Task: estimate the B3LYP-D4/C-PCM with no outer waters result for aqueous [TiF(OH)(H2O)4]²⁺ (octahedral, singlet).
Answer: highest harmonic wavenumber 3818 cm-1

Q: What does B3LYP-D4/C-PCM with no outer waters give for [Bi(C2O4)(H2O)6]+ in water (square antiprismatic, singlet, ligand bound by 2 carboxyl O; ligand, in any protonation state: oxalate)?
A: The highest harmonic wavenumber is 3833 cm-1.

Task: estimate the B3LYP-D4/C-PCM with no outer waters result for the water-solvated anion HS2O3⁻ (singlet, protonated at S; ligand, in any protonation state: thiosulfate).
Answer: highest harmonic wavenumber 2642 cm-1

Q: What does B3LYP-D4/C-PCM with no outer waters give for the neutral complex [MoO2(C9H6NO)(OH)(H2O)] in water (distorted octahedral, singlet, ligand bound by 1 phenolic O and 1 ring N; ligand, in any protonation state: 8-hydroxyquinolinate)?
A: The highest harmonic wavenumber is 3830 cm-1.

Task: estimate the B3LYP-D4/C-PCM with no outer waters result for [Ce(NH3)(H2O)8]3+ (solvent: water) (tricapped trigonal prismatic, doublet).
Answer: highest harmonic wavenumber 3841 cm-1

Task: estimate the B3LYP-D4/C-PCM with no outer waters result for aqueous [Hf(HO2)(O2)(OH)3(H2O)]²⁻ (distorted pentagonal bipyramidal, singlet, ligand bound by 3 O, protonated at O; ligand, in any protonation state: peroxide).
Answer: highest harmonic wavenumber 3846 cm-1

Task: estimate the B3LYP-D4/C-PCM with no outer waters result for the neutral complex [MoCl4(H2O)2] in water (distorted octahedral, triplet).
Answer: highest harmonic wavenumber 3795 cm-1

Task: estimate the B3LYP-D4/C-PCM with no outer waters result for [Ru(HO2)(OH)(H2O)4]+ in water (octahedral, doublet, ligand bound by 1 O, protonated at O; ligand, in any protonation state: peroxide).
Answer: highest harmonic wavenumber 3809 cm-1

Task: estimate the B3LYP-D4/C-PCM with no outer waters result for [Cu(NH3)2(H2O)4]²⁺ dissolved in water (geometry: octahedral, multiplicity: 2).
Answer: highest harmonic wavenumber 3834 cm-1

Task: estimate the B3LYP-D4/C-PCM with no outer waters result for [Cr(C3H2O4)(H2O)4]+ in water (octahedral, quartet, ligand bound by 2 carboxyl O; ligand, in any protonation state: malonate).
Answer: highest harmonic wavenumber 3799 cm-1

Q: What does B3LYP-D4/C-PCM with no outer waters give for [BF2(OH)2]⁻ dissolved in water (tetrahedrally coordinated, S = 0 state)?
A: The highest harmonic wavenumber is 3834 cm-1.

Q: What does B3LYP-D4/C-PCM with no outer waters give for the neutral complex [Ni(NO3)2(H2O)4] in water (octahedral, triplet, ligand bound by 2 O; ligand, in any protonation state: nitrate)?
A: The highest harmonic wavenumber is 3822 cm-1.

Task: estimate the B3LYP-D4/C-PCM with no outer waters result for [Hf(HO2)2(O2)(OH)2]²⁻ in aqueous solution (distorted pentagonal bipyramidal, singlet, ligand bound by 4 O and 1 OH, protonated at O and coordinated O; ligand, in any protonation state: peroxide).
Answer: highest harmonic wavenumber 3845 cm-1

Q: What does B3LYP-D4/C-PCM with no outer waters give for [Ni(C6H5O3)(H2O)4]+ in water (octahedral, triplet, ligand bound by 1 carbonyl O and 1 phenolic O; ligand, in any protonation state: maltolate)?
A: The highest harmonic wavenumber is 3827 cm-1.

Task: estimate the B3LYP-D4/C-PCM with no outer waters result for [Cu(C5H5N)(H2O)4]²⁺ dissolved in water (square pyramidal, doublet, ligand bound by 1 ring N; ligand, in any protonation state: pyridine).
Answer: highest harmonic wavenumber 3831 cm-1

Task: estimate the B3LYP-D4/C-PCM with no outer waters result for aqueous [Cu(HPO4)(H2O)4] (square pyramidal, doublet, ligand bound by 1 phosphoryl O, protonated at phosphoryl O; ligand, in any protonation state: phosphate).
Answer: highest harmonic wavenumber 3811 cm-1